Calculated properties

Compound	Space group	Case	Method	Result
1T-hafnium diselenide	-	P = 2 GPa	rev-vdW-DF2	lowest optical phonon at the zone centre (negative if imaginary) 98.05 cm⁻¹
ordered LiTlS0.5Te1.5	C2	-	r²SCAN	lowest optical phonon at the zone centre (negative if imaginary) 39.47 cm⁻¹
Ca2PtGaO6	R-3	-	r²SCAN	lowest optical phonon at the zone centre (negative if imaginary) 56.44 cm⁻¹
α-V2O5	Pmmn	+4.5% uniaxial strain along [010], other dimensions held	PBEsol	lowest optical phonon at the zone centre (negative if imaginary) 70.38 cm⁻¹
foordite (tin niobate)	-	-	PBEsol	lowest optical phonon at the zone centre (negative if imaginary) 62.39 cm⁻¹; mean electronic relative permittivity 6.983; long-wavelength refractive index (mean over directions) 2.643
chalcopyrite zinc tin nitride	-	P = 2.5 GPa	SevenNet-l3i5+D3(BJ) (machine-learned potential)	lowest optical phonon at the zone centre (negative if imaginary) 134.3 cm⁻¹
Sr2ZnS2F2	P-4m2	-	SevenNet-l3i5 (machine-learned potential)	lowest optical phonon at the zone centre (negative if imaginary) 77.72 cm⁻¹
CaSc2Te3	P-3m1	-	PBEsol	lowest optical phonon at the zone centre (negative if imaginary) 84.54 cm⁻¹; resistivity from phonons at 300 K (in the basal plane) 48.10 μΩ cm; resistivity from phonons at 300 K (along c) 210.8 μΩ cm; electron-phonon coupling constant λ 0.357; electrons' mean free path at 300 K 4.125 nm
SnCd4Se5	I-4	-	MACE-MPA-0 (machine-learned potential)	lowest optical phonon at the zone centre (negative if imaginary) 32.57 cm⁻¹
Ca2AlF8	C2/m	[100], [010] shear strain component = +1.5%	HSE06	lowest optical phonon at the zone centre (negative if imaginary) 91.90 cm⁻¹
Na2Li2TiO4	C2/m	-	r²SCAN	lowest optical phonon at the zone centre (negative if imaginary) -131.7 cm⁻¹; mean electronic relative permittivity 3.443; long-wavelength refractive index (mean over directions) 1.855
ordered Hf0.25Zr0.75VN	I4mm	-	r²SCAN	lowest optical phonon at the zone centre (negative if imaginary) 151.9 cm⁻¹
In5GaP5As	P3m1	+2% biaxial strain in the (11-20) plane	PBEsol	lowest optical phonon at the zone centre (negative if imaginary) 32.39 cm⁻¹
AgK2Rb2F5	C2/m	-	PBEsol	lowest optical phonon at the zone centre (negative if imaginary) 45.62 cm⁻¹; mean electronic relative permittivity 2.350; long-wavelength refractive index (mean over directions) 1.533
Hf3TeSe8	R-3m	-	r2SCAN+rVV10	lowest optical phonon at the zone centre (negative if imaginary) 35.63 cm⁻¹
HfZr2N3	P-6m2	-	PET-MAD-S 1.6 (machine-learned potential)	lowest optical phonon at the zone centre (negative if imaginary) 71.09 cm⁻¹